Crystal; Space group; Functional; Lattice constant a [angstrom]; b-axis length [angstrom]; Lattice parameter c [angstrom]
As₃Ga₂In; C222₁; r2SCAN; 5.831; 17.37; 5.815